Relaxed structures from a DFT study of a Ga dangling bond (backed by three N) near the interface of SiO2 on the polar faces of GaN

They can include metastable forms and reference structures, such as a clean host or a free molecule. Learned potentials proposed many of the starting structures, and made any amorphous part.

A reaction's end (ClGa79H7N75O74Si33), relaxed in r2SCAN:
269
Lattice="11.4786 0 0 -0.4415 11.4701 0 0.483 -0.349 25.1699" pbc="T T T"
N 2.281 8.848 0.414
N 8.438 7.205 0.495
N 4.573 11.11 0.581
N 9.358 4.181 0.677
N 6.233 4.878 0.727
N 3.207 5.731 0.688
N 0.097 6.476 0.689
N 5.394 8.008 0.661
N 1.861 0.456 0.831
N 0.989 3.465 0.826
N 10.685 9.558 0.802
N 7.696 10.35 0.818
N 10.291 1.188 0.888
N 7.174 1.921 0.878
N 4.091 2.72 0.95
Ga 1.861 7.055 1.239
Ga 10.232 7.729 1.234
Ga 4.054 9.342 1.194
Ga 3.696 0.879 1.326
Ga 11.1 4.734 1.34
Ga 7.995 5.431 1.254
Ga 7.176 8.546 1.312
Ga 1.002 10.083 1.3
Ga 6.736 0.11 1.37
Ga 8.951 2.429 1.419
Ga 2.742 3.993 1.412
Ga 4.979 6.2 1.352
Ga 0.54 1.701 1.485
Ga 5.861 3.182 1.51
Ga 9.429 10.885 1.469
N 8.033 5.482 3.241
N 1.875 7.028 3.219
N 10.223 7.759 3.219
N 4.071 9.303 3.191
N 6.729 0.109 3.328
N 3.656 0.877 3.305
N 2.743 3.964 3.343
N 11.119 4.709 3.297
N 4.966 6.242 3.293
N 7.166 8.525 3.262
N 0.994 10.053 3.258
N 0.556 1.666 3.402
N 8.922 2.425 3.368
N 5.847 3.179 3.422
N 9.388 10.832 3.389
Ga 1.888 0.362 3.937
Ga 9.348 4.224 3.948
Ga 3.195 5.755 3.926
Ga 0.094 6.509 3.878
Ga 8.48 7.245 3.922
Ga 5.391 8.035 3.905
Ga 2.328 8.796 3.897
Ga 10.708 9.524 3.918
Ga 4.52 11.064 3.936
Ga 10.256 1.154 3.999
Ga 7.165 1.887 4.004
Ga 4.061 2.666 3.978
Ga 0.977 3.464 3.975
Ga 6.291 4.981 3.972
Ga 7.61 10.302 3.959
N 0.099 6.5 5.847
N 1.87 0.352 5.887
N 10.248 1.135 5.939
N 7.147 1.892 5.943
N 4.057 2.669 5.926
N 0.976 3.444 5.905
N 9.34 4.215 5.899
N 6.279 4.974 5.922
N 3.211 5.735 5.871
N 8.475 7.247 5.885
N 5.404 8.025 5.877
N 2.334 8.792 5.853
N 10.703 9.527 5.866
N 7.607 10.299 5.915
N 4.522 11.063 5.897
Ga 3.632 0.869 6.521
Ga 0.555 1.645 6.515
Ga 8.916 2.422 6.539
Ga 2.736 3.966 6.536
Ga 11.116 4.71 6.502
Ga 1.882 7.004 6.472
Ga 10.24 7.761 6.518
Ga 4.09 9.286 6.548
Ga 0.982 10.033 6.508
Ga 9.386 10.796 6.537
Ga 6.726 0.102 6.563
Ga 5.829 3.189 6.561
Ga 8.029 5.48 6.586
Ga 4.963 6.249 6.56
Ga 7.163 8.521 6.561
N 11.104 4.687 8.44
N 1.908 6.994 8.397
N 6.729 0.103 8.521
N 3.62 0.869 8.467
N 0.561 1.631 8.455
N 8.905 2.41 8.473
N 5.811 3.191 8.518
N 2.714 3.975 8.481
N 4.974 6.246 8.527
N 10.23 7.75 8.472
N 7.174 8.523 8.529
N 4.107 9.284 8.523
N 0.973 10.008 8.455
N 9.403 10.781 8.491
N 8.009 5.469 8.554
Ga 10.252 1.132 9.045
Ga 0.138 6.483 8.979
Ga 1.855 0.316 9.078
Ga 7.145 1.909 9.136
Ga 4.017 2.676 9.084
Ga 0.947 3.424 9.097
Ga 9.349 4.181 9.133
Ga 2.308 8.751 9.085
Ga 4.506 11.101 9.123
Ga 6.244 4.954 9.243
Ga 3.201 5.747 9.157
Ga 8.483 7.247 9.2
Ga 5.438 8.002 9.205
Ga 10.716 9.498 9.179
Ga 7.641 10.309 9.169
N 0.216 6.474 10.848
N 10.256 1.135 10.948
N 1.836 0.26 11.011
N 3.94 2.689 11.006
N 2.346 8.739 11.015
N 7.12 1.918 11.078
N 0.888 3.399 11.076
N 9.341 4.163 11.081
N 3.233 5.748 11.093
N 7.689 10.344 11.11
N 4.464 11.132 11.126
N 8.478 7.236 11.187
N 5.46 8.034 11.241
N 10.75 9.421 11.206
N 6.202 4.928 11.259
Ga 4.074 9.307 11.469
Ga 0.526 1.553 11.584
Ga 11.104 4.798 11.577
Ga 10.332 7.547 11.646
Ga 6.742 0.135 11.711
Ga 3.538 0.946 11.687
Ga 8.924 2.361 11.692
Ga 5.716 3.087 11.724
Ga 2.661 3.995 11.67
Ga 9.493 10.837 11.718
Ga 8.008 5.412 11.793
Ga 1.878 6.97 11.78
Ga 1.057 9.962 11.82
Ga 7.249 8.607 11.909
Ga 4.911 6.251 11.971
O 10.646 6.005 13.046
O 10.7 -0.014 13.305
O 5.077 2.233 13.285
H 1.701 7.052 13.289
O 2.163 4.297 13.406
O 6.597 -0.158 13.463
O 8.936 1.971 13.465
O 1.619 9.747 13.543
Cl 2.006 1.303 13.625
H 1.44 3.693 13.595
O 8.197 5.324 13.594
O 7.425 8.993 13.702
O 4.814 6.361 13.815
Si 9.75 0.858 14.311
Si 9.633 5.585 14.256
Si 7.015 10.38 14.454
H 2.957 2.438 14.734
Si 5.183 2.514 14.846
O 3.339 8.221 14.925
Si 2.423 9.561 14.909
O 6.133 3.785 15.025
O 10.172 4.26 15.004
O 3.476 10.801 15.048
O 8.316 11.226 14.989
Si 4.044 6.79 15.168
O 3.558 3.007 15.321
O 9.698 6.848 15.281
O 10.646 1.679 15.419
O 2.875 5.691 15.526
O 6.003 10.212 15.729
O 5.478 1.273 15.809
O 1.025 3.558 15.773
Si 10.916 3.189 15.951
Si 2.488 4.215 15.98
Si 4.716 11.143 16.03
O 7.486 5.889 16.123
O 1.484 9.545 16.218
Si 6.88 4.393 16.316
Si 8.634 7.008 16.475
O 4.94 6.878 16.564
O 8.252 8.576 16.662
O 7.958 3.304 16.801
O 10.513 9.983 16.905
O 5.717 4.527 17.436
O 10.41 3.311 17.503
O 2.756 4.124 17.545
Si 0.522 9.645 17.489
Si 9.035 9.721 17.522
O 4.255 10.894 17.552
O 8.102 11.023 17.757
Si 5.362 6.045 17.915
O 9.228 6.555 17.911
Si 8.896 3.222 18.131
O 0.536 8.23 18.304
O 1.014 10.842 18.492
O 6.698 6.529 18.743
O 8.633 1.862 18.945
Si 2.827 4.937 18.936
O 4.117 5.928 18.936
O 9.374 9.22 19.034
Si 4.916 -0.107 19.084
Si 8.046 0.36 19.087
O 8.46 4.437 19.122
O 1.517 5.863 19.146
Si 8.234 6.049 19.096
O 6.456 0.344 19.235
O 4.038 1.239 19.319
Si 1.033 7.35 19.577
Si 1.247 -0.08 20.016
O 2.962 3.742 19.995
O 4.066 10.099 20.036
O 1.667 1.471 20.238
O 2.302 8.108 20.222
Si 3.146 2.171 20.308
Si 9.488 10.133 20.376
O 8.192 11.095 20.416
O 10.74 11.153 20.402
O 8.671 6.686 20.501
O 11.302 7.137 20.655
Si 2.894 9.43 20.948
O 1.714 10.536 21.042
Si 9.86 7.402 21.334
O 9.619 8.996 21.502
O 3.933 2.228 21.711
O 5.342 0.052 22.315
O 3.244 8.965 22.471
Si 4.818 1.477 22.816
O 9.718 6.775 22.849
O 5.731 8.952 23.377
O 4.922 4.476 23.472
O 11.061 4.564 23.516
O 2.322 5.033 23.529
O 1.128 7.63 23.47
O 6.032 2.234 23.588
O 9.756 2.219 23.593
O 8.358 4.417 23.601
O 6.979 6.561 23.626
O 1.105 1.185 23.707
O 7.771 -0.251 23.777
O 4.27 6.907 23.77
O 8.316 8.634 23.79
Si 2.274 8.698 23.766
Ga 5.585 10.69 23.757
O 9.896 10.653 23.808
O 3.685 1.003 23.946
Ga 0.752 5.884 23.901
Si 8.532 7.051 23.925
O 1.597 10.186 23.858
Si 9.779 3.758 24.023
Ga 6.599 4.006 23.953
Ga 10.839 0.892 24.087
Si 3.771 5.377 24.06
Si 5.732 7.551 24.058
Si 2.286 0.264 24.242
Si 8.428 10.166 24.219
H 7.624 1.54 25.022
H 1.479 3.058 24.972
H 11.115 9.33 24.956
H 4.667 2.4 25.106

A reaction's end (ClGa79H7N75O74Si33), relaxed in r2SCAN:
269
Lattice="11.4786 0 0 -0.4415 11.4701 0 0.483 -0.349 25.1699" pbc="T T T"
N 2.282 8.834 0.413
N 8.439 7.194 0.489
N 4.573 11.093 0.581
N 9.356 4.171 0.674
N 6.231 4.867 0.725
N 3.206 5.719 0.687
N 0.097 6.466 0.685
N 5.393 7.993 0.66
N 1.86 0.442 0.831
N 0.986 3.453 0.823
N 10.684 9.545 0.799
N 7.695 10.335 0.817
N 10.289 1.176 0.886
N 7.17 1.908 0.876
N 4.086 2.709 0.948
Ga 7.992 5.422 1.248
Ga 1.859 7.044 1.237
Ga 10.23 7.718 1.23
Ga 4.052 9.328 1.196
Ga 3.695 0.866 1.32
Ga 11.098 4.724 1.334
Ga 7.175 8.532 1.308
Ga 1.002 10.069 1.296
Ga 6.735 0.096 1.367
Ga 8.947 2.418 1.411
Ga 2.739 3.983 1.411
Ga 4.977 6.187 1.351
Ga 0.538 1.689 1.48
Ga 5.857 3.171 1.506
Ga 9.428 10.871 1.465
N 8.025 5.476 3.235
N 1.869 7.019 3.219
N 10.216 7.75 3.215
N 4.064 9.292 3.195
N 6.721 0.098 3.326
N 3.651 0.866 3.301
N 2.737 3.955 3.342
N 11.113 4.701 3.291
N 4.958 6.233 3.293
N 7.158 8.513 3.26
N 0.989 10.039 3.254
N 0.549 1.653 3.398
N 8.912 2.416 3.36
N 5.838 3.17 3.419
N 9.381 10.818 3.386
Ga 1.884 0.348 3.928
Ga 9.338 4.216 3.934
Ga 3.187 5.746 3.925
Ga 0.088 6.501 3.873
Ga 8.474 7.237 3.92
Ga 5.383 8.025 3.906
Ga 2.321 8.787 3.901
Ga 10.704 9.512 3.917
Ga 4.513 11.054 3.937
Ga 10.245 1.143 3.987
Ga 7.155 1.877 3.996
Ga 4.054 2.654 3.975
Ga 0.969 3.454 3.967
Ga 6.284 4.973 3.968
Ga 7.601 10.291 3.954
N 0.09 6.497 5.842
N 1.864 0.336 5.876
N 10.227 1.124 5.926
N 7.13 1.884 5.935
N 4.045 2.657 5.925
N 0.963 3.433 5.897
N 9.325 4.213 5.88
N 6.267 4.968 5.919
N 3.198 5.729 5.872
N 8.466 7.242 5.886
N 5.391 8.017 5.881
N 2.322 8.787 5.861
N 10.698 9.517 5.867
N 7.591 10.288 5.911
N 4.51 11.055 5.901
Ga 3.616 0.858 6.527
Ga 0.543 1.623 6.486
Ga 8.899 2.423 6.517
Ga 2.725 3.957 6.526
Ga 11.101 4.706 6.48
Ga 1.869 6.999 6.475
Ga 10.231 7.753 6.523
Ga 0.972 10.031 6.521
Ga 9.371 10.781 6.522
Ga 6.713 0.096 6.56
Ga 5.815 3.184 6.555
Ga 8.017 5.474 6.584
Ga 4.951 6.24 6.56
Ga 7.151 8.512 6.563
Ga 4.079 9.28 6.554
N 0.536 1.593 8.414
N 8.88 2.424 8.445
N 11.086 4.686 8.41
N 1.89 6.997 8.405
N 6.714 0.102 8.522
N 3.596 0.86 8.478
N 5.792 3.191 8.513
N 2.696 3.964 8.473
N 4.957 6.238 8.531
N 10.219 7.743 8.483
N 7.157 8.515 8.532
N 4.092 9.282 8.535
N 0.96 10.014 8.481
N 9.384 10.757 8.474
N 7.994 5.467 8.55
Ga 10.215 1.124 8.981
Ga 0.906 3.387 9.029
Ga 0.123 6.465 8.987
Ga 1.831 0.327 9.121
Ga 7.129 1.914 9.125
Ga 4.006 2.667 9.077
Ga 9.344 4.187 9.13
Ga 3.181 5.742 9.143
Ga 2.293 8.754 9.096
Ga 4.492 11.102 9.133
Ga 6.234 4.95 9.25
Ga 8.467 7.239 9.207
Ga 5.422 7.993 9.208
Ga 10.7 9.49 9.182
Ga 7.625 10.303 9.164
N 10.165 1.129 10.86
N 0.202 6.454 10.855
N 3.931 2.686 11.004
N 0.832 3.32 10.957
N 2.336 8.756 11.037
N 1.806 0.291 11.077
N 7.094 1.934 11.065
N 9.345 4.181 11.076
N 3.195 5.733 11.095
N 7.681 10.341 11.112
N 4.455 11.139 11.141
N 8.459 7.232 11.19
N 5.441 8.024 11.247
N 6.196 4.935 11.267
N 10.738 9.423 11.253
Ga 2.591 3.951 11.526
Ga 4.076 9.313 11.471
Ga 0.401 1.508 11.607
Ga 8.894 2.386 11.648
Ga 11.129 4.764 11.621
Ga 6.737 0.151 11.701
Ga 3.539 0.962 11.736
Ga 10.31 7.522 11.674
Ga 9.494 10.868 11.669
Ga 5.704 3.104 11.752
Ga 8.009 5.408 11.822
Ga 1.85 6.978 11.767
Ga 1.055 9.977 11.835
Ga 7.239 8.602 11.905
Ga 4.889 6.235 11.979
O 10.589 6.071 13.043
O 10.985 0.343 13.156
O 5.087 2.278 13.297
H 1.642 7.148 13.27
O 9.014 2.074 13.433
O 6.681 -0.091 13.461
O 2.533 1.16 13.461
Cl 1.542 4.215 13.468
O 8.214 5.269 13.624
O 1.683 10.001 13.601
O 7.419 8.998 13.692
H 2.287 0.246 13.77
O 4.754 6.337 13.816
Si 9.891 0.996 14.243
H 2.817 1.727 14.214
Si 9.637 5.608 14.288
Si 7.124 10.431 14.409
O 8.554 11.193 14.746
Si 5.09 2.579 14.878
O 3.226 8.13 14.909
O 6.088 3.836 15.045
Si 2.486 9.561 14.952
O 10.267 4.35 15.083
O 3.631 10.711 15.057
Si 3.985 6.716 15.19
O 3.542 2.965 15.321
O 9.665 6.902 15.276
O 10.671 1.753 15.453
O 2.879 5.569 15.556
O 6.192 10.344 15.75
O 5.505 1.313 15.79
Si 4.837 11.188 16.036
Si 10.948 3.247 16.053
O 1.057 3.518 16.085
Si 2.582 4.064 16.087
O 7.46 5.939 16.122
O 1.533 9.62 16.242
Si 6.856 4.434 16.318
Si 8.614 7.045 16.483
O 4.885 6.888 16.578
O 8.267 8.622 16.686
O 7.945 3.351 16.801
O 10.551 9.992 16.904
O 5.742 4.577 17.485
Si 0.552 9.658 17.508
Si 9.075 9.752 17.539
O 4.334 10.911 17.543
O 10.363 3.34 17.576
O 2.942 4.085 17.64
O 8.172 11.079 17.763
Si 5.356 6.089 17.941
O 9.218 6.575 17.912
Si 8.841 3.265 18.158
O 0.571 8.222 18.282
O 1.031 10.841 18.527
O 6.694 6.621 18.738
O 8.579 1.909 18.978
Si 2.885 4.946 18.992
O 4.148 5.976 19.007
O 9.425 9.255 19.047
Si 4.941 -0.099 19.086
Si 8.069 0.382 19.103
O 8.395 4.482 19.144
O 1.553 5.86 19.144
Si 8.211 6.097 19.1
O 6.484 0.319 19.265
O 4.068 1.253 19.325
Si 1.049 7.343 19.567
Si 1.274 -0.056 20.044
O 4.066 10.102 20.023
O 2.992 3.775 20.086
O 1.696 1.495 20.239
O 2.292 8.127 20.232
Si 3.177 2.188 20.322
Si 9.525 10.159 20.397
O 8.228 11.117 20.426
O 10.77 11.185 20.442
O 8.661 6.734 20.502
O 11.303 7.129 20.631
Si 2.904 9.441 20.953
O 1.746 10.567 21.072
Si 9.872 7.414 21.328
O 9.659 9.011 21.513
O 3.957 2.21 21.729
O 5.358 0.032 22.317
O 3.255 8.964 22.474
Si 4.834 1.453 22.826
O 9.727 6.771 22.84
O 5.739 8.934 23.374
O 4.924 4.458 23.475
O 11.062 4.554 23.514
O 2.322 5.015 23.531
O 1.137 7.614 23.461
O 6.041 2.214 23.605
O 9.759 2.207 23.59
O 8.359 4.405 23.597
O 6.984 6.548 23.623
O 1.111 1.173 23.706
O 7.774 -0.263 23.781
O 4.272 6.891 23.767
O 8.321 8.624 23.783
Si 2.279 8.686 23.762
O 9.899 10.643 23.811
Ga 5.591 10.669 23.761
Ga 0.755 5.872 23.895
Si 8.538 7.041 23.916
O 1.591 10.168 23.862
O 3.696 0.972 23.951
Si 9.78 3.747 24.018
Ga 6.602 3.992 23.951
Ga 10.844 0.882 24.084
Si 3.772 5.361 24.058
Si 5.735 7.534 24.056
Si 2.288 0.246 24.241
Si 8.432 10.154 24.218
H 7.614 1.527 25.02
H 1.479 3.047 24.969
H 11.115 9.319 24.953
H 4.663 2.393 25.105

A reaction's end (ClGa79H7N75O74Si33), relaxed in r2SCAN:
269
Lattice="11.4786 0 0 -0.4415 11.4701 0 0.483 -0.349 25.1699" pbc="T T T"
N 2.307 8.846 0.419
N 8.462 7.199 0.502
N 4.605 11.109 0.586
N 9.387 4.179 0.681
N 6.258 4.878 0.729
N 3.233 5.731 0.694
N 0.123 6.475 0.698
N 5.418 8.01 0.666
N 1.89 0.456 0.842
N 1.017 3.465 0.831
N 10.712 9.557 0.81
N 7.727 10.353 0.83
N 10.32 1.185 0.89
N 7.204 1.921 0.88
N 4.12 2.721 0.951
Ga 1.887 7.056 1.243
Ga 10.258 7.729 1.239
Ga 4.08 9.345 1.199
Ga 3.727 0.879 1.327
Ga 11.127 4.734 1.347
Ga 8.022 5.427 1.258
Ga 7.204 8.548 1.314
Ga 1.03 10.083 1.305
Ga 6.766 0.111 1.375
Ga 8.982 2.428 1.421
Ga 2.771 3.994 1.416
Ga 5.008 6.201 1.354
Ga 0.568 1.702 1.488
Ga 5.891 3.182 1.511
Ga 9.46 10.885 1.478
N 8.069 5.486 3.244
N 1.908 7.036 3.224
N 10.255 7.766 3.225
N 4.104 9.309 3.196
N 6.766 0.115 3.333
N 3.691 0.882 3.308
N 2.777 3.971 3.348
N 11.152 4.714 3.304
N 5.001 6.248 3.295
N 7.201 8.53 3.266
N 1.027 10.058 3.263
N 0.589 1.671 3.405
N 8.959 2.429 3.37
N 5.884 3.183 3.424
N 9.424 10.838 3.398
Ga 1.923 0.368 3.937
Ga 3.229 5.764 3.925
Ga 0.127 6.516 3.879
Ga 8.514 7.25 3.926
Ga 5.426 8.042 3.906
Ga 2.362 8.805 3.901
Ga 10.744 9.531 3.928
Ga 4.557 11.07 3.937
Ga 10.292 1.16 4.006
Ga 7.204 1.892 4.007
Ga 4.099 2.672 3.977
Ga 1.01 3.468 3.978
Ga 9.38 4.227 3.954
Ga 6.328 4.987 3.971
Ga 7.647 10.307 3.965
N 0.137 6.514 5.848
N 1.911 0.364 5.886
N 10.291 1.145 5.946
N 7.196 1.902 5.946
N 4.103 2.682 5.925
N 1.014 3.452 5.91
N 9.376 4.22 5.905
N 6.322 4.985 5.92
N 3.25 5.753 5.871
N 8.514 7.256 5.89
N 5.445 8.038 5.878
N 2.373 8.809 5.858
N 10.745 9.541 5.877
N 7.651 10.308 5.922
N 4.567 11.073 5.898
Ga 3.673 0.879 6.513
Ga 0.597 1.649 6.525
Ga 2.778 3.98 6.52
Ga 11.153 4.725 6.496
Ga 1.918 7.024 6.469
Ga 10.278 7.775 6.522
Ga 4.131 9.298 6.549
Ga 1.024 10.053 6.521
Ga 6.771 0.113 6.566
Ga 8.963 2.427 6.556
Ga 5.879 3.2 6.555
Ga 8.07 5.49 6.594
Ga 5.008 6.262 6.552
Ga 7.205 8.532 6.566
Ga 9.428 10.811 6.551
N 11.141 4.711 8.431
N 1.943 7.025 8.396
N 6.782 0.12 8.523
N 3.673 0.886 8.454
N 0.615 1.636 8.466
N 8.96 2.413 8.494
N 5.872 3.206 8.512
N 2.762 3.998 8.465
N 5.027 6.263 8.52
N 10.27 7.771 8.475
N 7.219 8.535 8.534
N 4.153 9.3 8.525
N 1.022 10.04 8.473
N 9.45 10.801 8.505
N 8.053 5.48 8.566
Ga 4.076 2.692 9.041
Ga 0.174 6.504 8.979
Ga 1.927 0.342 9.115
Ga 10.314 1.141 9.09
Ga 0.983 3.443 9.059
Ga 9.396 4.189 9.141
Ga 3.249 5.782 9.113
Ga 2.353 8.781 9.092
Ga 4.558 11.122 9.115
Ga 7.194 1.921 9.153
Ga 6.286 4.965 9.25
Ga 8.527 7.26 9.208
Ga 5.484 8.017 9.206
Ga 10.76 9.518 9.188
Ga 7.688 10.322 9.177
N 0.251 6.502 10.85
N 10.345 1.145 11.003
N 4.002 2.731 10.957
N 0.941 3.444 11.018
N 2.399 8.78 11.03
N 1.954 0.306 11.06
N 7.164 1.932 11.102
N 9.393 4.164 11.086
N 3.275 5.795 11.055
N 7.736 10.349 11.114
N 4.531 11.161 11.098
N 8.521 7.244 11.198
N 5.499 8.046 11.246
N 10.799 9.443 11.198
N 6.234 4.939 11.278
Ga 2.712 4.034 11.48
Ga 4.137 9.348 11.464
Ga 0.619 1.606 11.62
Ga 11.15 4.818 11.578
Ga 6.799 0.137 11.721
Ga 3.67 1.009 11.735
Ga 8.982 2.362 11.726
Ga 1.916 7.02 11.74
Ga 10.371 7.575 11.659
Ga 9.531 10.838 11.749
Ga 5.753 3.091 11.755
Ga 8.054 5.413 11.792
Ga 1.095 10.007 11.83
Ga 7.289 8.618 11.92
Ga 4.945 6.272 11.972
O 10.68 6.001 13.059
O 4.913 2.128 13.231
O 2.054 4.343 13.266
H 1.764 6.985 13.257
O 10.569 -0.177 13.416
O 6.083 11.214 13.437
O 8.905 1.907 13.475
O 8.237 5.245 13.584
O 1.493 9.677 13.571
Cl 1.643 1.511 13.652
H 1.838 3.47 13.678
O 7.412 8.953 13.721
O 4.687 6.329 13.813
H 2.389 4.976 13.968
Si 9.666 5.528 14.256
Si 9.668 0.787 14.365
Si 6.94 10.324 14.474
Si 4.991 2.45 14.836
O 6.089 3.653 14.928
Si 2.312 9.497 14.929
O 10.233 4.205 14.978
O 3.144 8.097 15.009
O 3.405 10.701 14.995
O 8.172 11.225 15.062
Si 3.912 6.693 15.19
O 9.655 6.778 15.292
O 3.555 2.994 15.377
O 2.763 5.484 15.409
O 10.556 1.611 15.477
O 5.41 1.184 15.738
O 5.892 10.113 15.711
O 1.012 3.456 15.883
Si 10.896 3.118 15.977
Si 4.625 11.081 15.996
Si 2.519 3.997 16.099
O 7.376 5.839 16.057
Si 6.799 4.314 16.22
O 1.392 9.572 16.244
Si 8.545 6.926 16.447
O 4.764 6.75 16.599
O 7.918 3.284 16.745
O 8.173 8.495 16.654
O 10.413 9.944 16.913
O 5.651 4.437 17.369
O 10.348 3.281 17.511
Si 0.423 9.635 17.508
Si 8.935 9.651 17.517
O 4.142 10.87 17.522
O 2.756 4.1 17.651
O 7.968 10.925 17.749
Si 5.292 5.924 17.925
O 9.143 6.456 17.878
Si 8.822 3.17 18.094
O 0.475 8.211 18.308
O 0.898 10.827 18.524
O 6.635 6.437 18.717
O 8.553 1.793 18.877
Si 4.807 -0.104 19.045
Si 2.775 4.906 19.037
O 4.114 5.826 19.029
O 9.292 9.17 19.033
Si 7.937 0.309 19.053
O 8.378 4.353 19.122
Si 8.169 5.964 19.081
O 6.347 0.342 19.201
O 1.476 5.853 19.175
O 3.924 1.24 19.289
Si 0.98 7.342 19.583
O 3.965 10.121 20.026
Si 1.144 -0.122 20.058
O 2.827 3.711 20.101
O 2.264 8.082 20.221
O 1.59 1.417 20.314
Si 3.063 2.132 20.345
Si 9.379 10.096 20.37
O 8.08 11.054 20.39
O 10.632 11.116 20.435
O 8.625 6.616 20.476
O 11.247 7.143 20.657
Si 2.829 9.413 20.947
O 1.606 10.467 21.067
Si 9.789 7.369 21.312
O 9.495 8.954 21.494
O 3.922 2.175 21.707
O 5.369 0.035 22.315
O 3.235 8.955 22.459
Si 4.836 1.458 22.81
O 9.689 6.751 22.833
O 5.739 8.947 23.376
O 4.939 4.473 23.475
O 11.076 4.569 23.517
O 2.34 5.029 23.538
O 1.134 7.628 23.486
O 6.046 2.229 23.574
O 9.787 2.213 23.598
O 8.375 4.401 23.609
O 6.986 6.551 23.636
O 1.135 1.182 23.716
O 7.801 -0.257 23.784
O 4.283 6.906 23.776
O 8.323 8.625 23.823
Si 2.288 8.693 23.771
O 9.924 10.641 23.81
Ga 5.614 10.686 23.76
Ga 0.771 5.881 23.908
Si 8.539 7.04 23.936
O 1.616 10.182 23.875
O 3.717 0.985 23.957
Si 9.802 3.753 24.026
Ga 6.616 3.998 23.951
Ga 10.867 0.882 24.087
Si 3.79 5.375 24.066
Si 5.746 7.55 24.064
Si 8.456 10.161 24.23
Si 2.312 0.259 24.253
H 7.656 1.539 25.024
H 1.507 3.061 24.978
H 11.142 9.33 24.963
H 4.695 2.4 25.107
